DFT results

compound & system & theory & remark & result \\
\hline
unpassivated (110) face of rutile-structured GeO$_{2}$ & ordered monolayer of the carboxylic acid C11H5F17O2 (R-COOH → RCOO* + H*, R = 1H,1H,2H,2H-perfluorodecyl, H* on a surface anion), 2.8 molecules per nm², 1 per cell & BEEF-vdW on rev-vdW-DF2 geometries & not checked against measurements; sensitive to the slab's thickness & grafting energy per molecule from the vapour onto the ungrafted surface (favourable when negative) -2.49 eV \\
amorphous Al2O3 with 7.2 F per nm² & C atom (bonded to 2 H, C and Ga, and to Al of the surface) of intact adsorbed GaEt3, coverage 0.90 per nm² & PBEsol ΔSCF on r²SCAN+rVV10 geometries & its lab check passed, but had no case like this; one small patch, and a learned potential made the glass; the surface is metastable, as it has a lower form; a bond of the surface opens & binding energy E$_{b}$ of the carbon 1s level with respect to the vacuum level of the surface without adsorbates (calibrated to one measured line) 290.70 eV \\